We ran HSE on an In dangling bond (backed by two P and one O) with added F near the interface of Al2O3 on In-terminated InP(001) (0.4 Å into the InP from interface 1, the upper cation-terminated (001) face of InP against Al2O3) (remark: one site in one model; includes a wider rearrangement of the stack; the site was built around H, so may be tight; a lower structure may be missing; the passivant also bonds to other atoms; not checked against measurements) and found that its F passivation (binding) energy vs. interstitial F at 9.1 Å depth in InP, E_F − E_VBM = 0 in InP, positive if bound is 0.77 eV and its binding energy (positive if bound) relative to interstitial F 9.1 Å into the InP, Fermi level at mid-gap of InP is 1.46 eV.
When a pair made of substitutional strontium on the hafnium site and substitutional strontium on the hafnium site in ferroelectric orthorhombic HfO2 (charge -1, spin 1/2, about C1 symmetry, nucleus: O with 1 O at 1.46 Å, 2 Hf at 2.08 to 2.56 Å and 2 Sr at 2.38 to 2.51 Å, part of the defect, 3.41 Å from the atom with the most spin) is calculated with DD-PBE0 on HSE06 geometries (remark: the electron may be partly the host's own), the ¹⁷O isotropic hyperfine coupling constant is 0.11 MHz, the anisotropic ¹⁷O hyperfine coupling constant b (A∥ = a + 2b) is -0.18 MHz, the ¹⁷O nuclear quadrupole coupling e²Qq/h is -19.2 MHz and the atomic spin population (Voronoi partitioning) is 0.000 electrons.
When the gas-phase dissociative ionization e⁻ + NiH(dmamp) → Ni(dmamp)⁺ + H + 2 e⁻ (dmamp: 1-dimethylamino-2-methyl-2-propoxo) is calculated with r2SCAN-D4//ωB97X-D3(BJ) (remark: not checked against measurements), the thermochemical reaction threshold ΔE(0 K) is 9.09 eV.
When P on Si's site next to P on Si's site in alpha-quartz SiO2 (P3221) (net spin 1 μB at charge +1 and 0 μB at charge 0) is calculated with HISS (remark: one charge is never the lowest (negative U); such values missed their lab check), the vertical transition energy for radiative electron capture, initial charge state +1 is 1.87 eV, the vertical optical ionization energy, electron to the conduction band, initial charge state 0 is 6.75 eV, the vertical optical emission energy, defect to valence band, charge 0 before capture is 2.22 eV and the vertical photoionisation energy for hole release from charge state +1 is 7.10 eV.
When one H atom captured by the Co monovacancy in CoSi (P213, cubic) is calculated with r2SCAN+rVV10 on rescaled r2SCAN geometries (remark: not checked against measurements), the log₁₀(N_vac/N_host) for a trapped H fraction of 0.5 at T = 100 °C is -4.3, the log₁₀(N_vac/N_host) for a trapped H fraction of 0.5 at T = 400 °C is -2.8 and the log₁₀(N_vac/N_host) for a trapped H fraction of 0.5 at T = 800 °C is -2.1.
We ran HSE on Te on Si's site next to Te on Si's site in diamond cubic Si (Fd-3m) (charge +1, spin 1/2, about C3v symmetry) (remark: probably depends on the cell's size) and found that its integrated spin density summed over all Si sites is 0.96 electrons and its integrated spin density summed over all Te sites is 0.04 electrons.
We ran PBE0-D3(BJ)/SMD//B3LYP-D4 on the aqueous cleavage of the Ti-N bond of Ti(OOH)(OH)2-NHTi(OH)3 (a cluster model of titanium nitride in peroxide) by HF (3 further explicit waters, etchant at 1 mol/L, a path on which the metal first binds the new group) (remark: this method missed its lab check; the change with temperature is unreliable; the metal has fewer neighbors than in many solids, so may react far more easily than its film; the metal may hold too few waters; ωB97M-V's barriers on metals are below measured ones; forms with a further bridge, which can be much lower, were left out) and found that its log10 of the Eyring rate constant per bond (s⁻¹) at 80 °C and 1 M etchant is 9.2.
We ran r2SCAN+rVV10 on atomic N adsorbed on GaAs(100)-(2×2), ending in As dimers with one H each (coverage 0.78 per nm², reacted: NH (with H from the surface, on As and Ga)) (remark: not checked against measurements; other products may be lower) and found that its reactive adsorption energy from the gas (negative if exothermic) is -4.39 eV.
We ran r²SCAN on H-decorated O vacancy near the interface of amorphous HfO2 on amorphous SiO2 (2.7 Å into the amorphous HfO2 from interface 1) (remark: one site in one model; the glass itself may hold the carrier; includes a wider rearrangement of the stack; the same calculation in HSE06 missed its lab check) and found that its Fermi level above the amorphous HfO2 VBM at which charge states +1 and -1 have equal formation energy is 3.91 eV.
We ran r2SCAN+rVV10 on tetragonal (P42/nmc) ZrO2 with Eu on 12.5% of the cation sites and compensating vacancies on 3.12% of the O sites (stress-free, one quasi-random Zr28Eu4O62 cell) and found that its cell volume divided by the number of cation sites is 34.22 Å3.
We ran RPBE at r2SCAN's lattice on a pair made of a vacant gallium site and substitutional aluminum on the gallium site in GaN (charge -3, C1 symmetry, local vibrational mode: the 3rd highest of 5 found about its light atoms, in a phonon gap) (remark: its lab check passed, but had no case like this) and found that its harmonic frequency is 458 1/cm.
When Cl on O's site next to Ge on Al's site in α-Al2O3 (R-3c) (charge -1, spin 1/2, about C1 symmetry, nucleus: Cl with 3 Al at 2.12 to 2.22 Å and 1 Ge at 2.65 Å, part of the defect, 2.65 Å from the atom with the most spin) is calculated with HSE, the atomic spin population (Voronoi partitioning) is 0.060 electrons, the s-projected spin magnetization within the atom's PAW sphere is 0.004 electrons, the N_p↑ − N_p↓ in the atom's PAW sphere is 0.014 electrons and the N_d↑ − N_d↓ in the atom's PAW sphere is 0.016 electrons.
When BaSnO3 (Pm-3m, cubic) (cubic perovskite structure, in tension along [111], other stresses relaxed) is calculated with r²SCAN (remark: past the first instability in r2SCAN), the Ba-O bond length (most elongated bond of this type) under a tensile strain of 12.5% is 3.150 Å, the Ba-O bond length (most elongated bond of this type) under a tensile strain of 15% is 3.198 Å, the Ba-O bond length (most elongated bond of this type) under a tensile strain of 17.5% is 3.247 Å, the Ba-O bond length (most elongated bond of this type) under a tensile strain of 20% is 3.296 Å, the Ba-O bond length (most elongated bond of this type) under a tensile strain of 22.5% is 3.347 Å and the Ba-O bond length (most elongated bond of this type) under a tensile strain of 25% is 3.397 Å.
When a free-standing 1.87 nm thick (110) film of TaN (Fm-3m) (12 atomic layers, 300 K, current along [001]) is calculated with r²SCAN (remark: not checked against measurements; magnetic here, unlike the bulk, perhaps spuriously), the width-normalised ballistic conductance for a chemical potential shift of -0.2 eV is 16.9 G₀/nm, the width-normalised ballistic conductance for a chemical potential shift of -0.1 eV is 15.8 G₀/nm, the width-normalised ballistic conductance for a chemical potential shift of +0.1 eV is 14.4 G₀/nm and the width-normalised ballistic conductance for a chemical potential shift of +0.2 eV is 13.5 G₀/nm.
We ran HSE06 (partly with r2SCAN force constants) + T-matrix and Boltzmann transport on a phosphorus interstitial in AlAs (charge -1, no free-carrier scattering, 1e20 defects/cm³) (remark: the same calculation in r2SCAN missed its lab check on dopants that give free carriers; the defect's scattering is probably a little low; from a small supercell, whose images affect the defect strongly) and found that its mean defect-induced phonon scattering rate at 0.5 THz is 0.079 ns⁻¹, its mean defect-induced phonon scattering rate at 1 THz is 1.8 ns⁻¹, its mean defect-induced phonon scattering rate at 1.5 THz is 19 ns⁻¹, its mean defect-induced phonon scattering rate at 2 THz is 120 ns⁻¹, its mean defect-induced phonon scattering rate at 3 THz is 91 ns⁻¹ and its mean defect-induced phonon scattering rate at 4 THz is 74 ns⁻¹.
We ran transition-state theory with Eckart tunneling on ωB97M-V//ωB97X-D3(BJ) on the gas-phase protolysis NbCl3I2 + HI → NbCl2I3 + HCl (remark: this method missed its lab check on rates) and found that its log10 k_HPL at 100 °C (k in cm³/molecule/s) is -19.3, its log10 k_HPL at 200 °C (k in cm³/molecule/s) is -18.1, its log10 k_HPL at 300 °C (k in cm³/molecule/s) is -17.4 and its log10 k_HPL at 400 °C (k in cm³/molecule/s) is -16.8.
When the adsorbed product of the step O-H* + SiH3(NiPr2) → O-SiH3* + HNiPr2 on hydroxylated bixbyite Y2O3(111) substrate with 3.1 × 10¹⁴ bridging OH groups/cm² (coverage 0.52 per nm²) is calculated with r2SCAN on r2SCAN+rVV10 geometries (remark: the product may have lower forms), the adsorption-induced vacuum level shift ΔE_vac (relative to the surface without adsorbate) is 0.23 eV.
When H interstitial near the a-SiO2/β-Ga2O3(-201) interface (5.2 Å into the β-Ga2O3 from interface 1, bonded to 1 O at charge +1, bonded to 1 Ga at charge -1) is calculated with HSE (remark: one site in one model; shallow levels aren't counted; its depth differs with its charge), the stable charge state at E_F = VBM of β-Ga2O3 is 1 e and the favored defect charge state with the Fermi level at E_C of β-Ga2O3 is -1 e.
We ran r²SCAN on an In atom (bonded to 5 O; 3.62 Å from the defect) at an O vacancy holding one H (charge +1; as H on metal; the missing O was bonded to 1 In, 1 Ga and 1 Zn; nearest metals Ga at 1.7 Å, Zn at 1.8 Å, In at 2.3 Å, Zn at 3.4 Å and In at 3.5 Å) in amorphous 5:1:3 indium-gallium-zinc oxide (remark: not checked against measurements; a learned potential made the glass; without the cell's charged background, about 0.2 eV higher per unit of positive charge; with the core hole its sign may differ) and found that its In 1s binding energy shift in the initial-state approximation, relative to the In mean in the pristine film is 0.10 eV and its initial-state In 1s core-level binding energy shift relative to the same atom in the defect-free structure is 0.05 eV.
We ran B3LYP-D4/C-PCM on the second intermediate in the aqueous cleavage of the Si-N bond of SiF3-N(SiH3)2 (a cluster model of silicon nitride) by acetic acid (3 further explicit waters, etchant at 1 mol/L, associative path; at this point: adduct) and found that its distance between the central Si and the leaving N is 1.739 Å, its interatomic distance between Si and O in the new bond is 1.684 Å and its ∠(new ligand–central atom–leaving group) is 124 degrees.
When the product complex of the gas-phase protolysis Co(Me-amd)2 + HI → Co(Me-amd)I + HMe-amd (quartet; HMe-amd: N,N'-dimethylacetamidine, Me-amd: N,N'-dimethylacetamidinate) is calculated with PW6B95-D3(BJ)//ωB97X-D3(BJ) (remark: not checked against measurements), the enthalpy minus the summed enthalpies of the isolated reactants, all at 298 K is -171.2 kJ/mol.
When gaseous Sb(NEtMe)2(OH)⁺ (doublet, cation of: bis(ethylmethylamido)(hydroxo)antimony) is calculated with ωB97X-D3(BJ), the zero point energy (ZPE) is 6.388 eV.
We ran r²SCAN on polar orthorhombic (Pca21) HfO2 with Tb on 18.8% of the cation sites and compensating vacancies on 4.69% of the O sites (stress-free, one quasi-random Hf26Tb6O61 cell, single domain, axis 1 the long one and 3 along the polarization as counted from fluorite) (remark: not checked against measurements; the polar phase is strongly distorted) and found that its C44 is 74 GPa, its C55 is 62 GPa and its C66 is 80 GPa.
We ran r²SCAN on Ti diffusion along the Σ13 (31-40)[0001] symmetric tilt grain boundary in hcp Ru (remark: this method missed its lab check) and found that its activation energy for migration of the Ti–vacancy pair on Ru sites along [0001] is 1.62 eV, its activation energy for migration of the Ti–vacancy pair on Ru sites along [5-720] is 1.77 eV and its E_m^[0001] (Ti interstitial/interstitialcy) is 1.10 eV.